Calculated properties

compound	symmetry	functional	result
Ni2PtAu	P4/mmm	r²SCAN	unscreened free-electron (Drude) plasma energy 6.09 eV; minimum unscreened plasma energy over polarizations 5.68 eV; localized surface plasmon resonance quality factor −ε1/ε2 at 633 nm 0.82; total solar absorptance of an opaque surface 27 %; light transmittance τv of a 10 nm layer 25 %; width of the hyperbolic region 0.00 eV
Mg2PtGa3	P6_3/mmc, no. 194	r²SCAN	unscreened free-electron (Drude) plasma energy 5.40 eV; lowest bulk plasmon energy 15.29 eV; localized surface plasmon resonance quality factor −ε1/ε2 at 633 nm 0.06; total solar absorptance of an opaque surface 36 %; light transmittance τv of a 10 nm layer 13 %; width of the hyperbolic region 0.00 eV
Ca4PtBiO	I4mm, no. 107	r²SCAN+rVV10	unscreened free-electron (Drude) plasma energy 2.34 eV; minimum unscreened plasma energy over polarizations 0.97 eV; lowest bulk plasmon energy 9.02 eV; total solar absorptance of an opaque surface 68 %; light transmittance τv of a 10 nm layer 42 %; width of the hyperbolic region 0.33 eV
Ag5In2	Cccm, no. 66	r²SCAN	unscreened free-electron (Drude) plasma energy 7.14 eV; minimum unscreened plasma energy over polarizations 6.73 eV; lowest bulk plasmon energy 7.63 eV; localized surface plasmon resonance quality factor −ε1/ε2 at 633 nm 1.4; total solar absorptance of an opaque surface 17 %; light transmittance τv of a 10 nm layer 28 %
YPd5Ga7	Imm2, no. 44	r²SCAN	unscreened free-electron (Drude) plasma energy 3.25 eV; minimum unscreened plasma energy over polarizations 2.42 eV; lowest bulk plasmon energy 14.65 eV; localized surface plasmon resonance quality factor −ε1/ε2 at 633 nm 0.28; total solar absorptance of an opaque surface 38 %; light transmittance τv of a 10 nm layer 28 %
LaRuAl5	P4/mmm, no. 123	r²SCAN	unscreened free-electron (Drude) plasma energy 4.56 eV; minimum unscreened plasma energy over polarizations 3.71 eV; lowest bulk plasmon energy 15.01 eV; total solar absorptance of an opaque surface 44 %; light transmittance τv of a 10 nm layer 29 %; width of the hyperbolic region 0.00 eV
CrNi5Sb	P4/mmm, no. 123	r²SCAN	unscreened free-electron (Drude) plasma energy 3.22 eV; minimum unscreened plasma energy over polarizations 2.94 eV; lowest bulk plasmon energy 13.52 eV; localized surface plasmon resonance quality factor −ε1/ε2 at 633 nm 0.45; total solar absorptance of an opaque surface 33 %; light transmittance τv of a 10 nm layer 18 %
ZrPd2	I4/mmm	r²SCAN	unscreened free-electron (Drude) plasma energy 4.49 eV; minimum unscreened plasma energy over polarizations 3.55 eV; lowest bulk plasmon energy 10.68 eV; total solar absorptance of an opaque surface 51 %; light transmittance τv of a 10 nm layer 36 %; width of the hyperbolic region 0.00 eV
LaMgNi4	F-43m	r²SCAN	unscreened free-electron (Drude) plasma energy 3.12 eV; lowest bulk plasmon energy 11.16 eV; localized surface plasmon resonance quality factor −ε1/ε2 at 633 nm 0.45; total solar absorptance of an opaque surface 40 %; light transmittance τv of a 10 nm layer 28 %; ⟨ε2^inter⟩ (800–2500 nm) 46
YNi4Ge2	P4_2/mnm, no. 136	r²SCAN	unscreened free-electron (Drude) plasma energy 3.32 eV; minimum unscreened plasma energy over polarizations 2.87 eV; lowest bulk plasmon energy 17.10 eV; localized surface plasmon resonance quality factor −ε1/ε2 at 633 nm 0.31; total solar absorptance of an opaque surface 39 %; light transmittance τv of a 10 nm layer 28 %
Y4Ru3Zn	P4/mmm, no. 123	r²SCAN	unscreened free-electron (Drude) plasma energy 4.34 eV; minimum unscreened plasma energy over polarizations 3.94 eV; lowest bulk plasmon energy 11.49 eV; localized surface plasmon resonance quality factor −ε1/ε2 at 633 nm 0.14; total solar absorptance of an opaque surface 41 %; light transmittance τv of a 10 nm layer 30 %
HfCuZn2	Cmcm	r²SCAN	unscreened free-electron (Drude) plasma energy 4.30 eV; minimum unscreened plasma energy over polarizations 3.64 eV; lowest bulk plasmon energy 14.37 eV; localized surface plasmon resonance quality factor −ε1/ε2 at 633 nm 0.05; total solar absorptance of an opaque surface 41 %; light transmittance τv of a 10 nm layer 22 %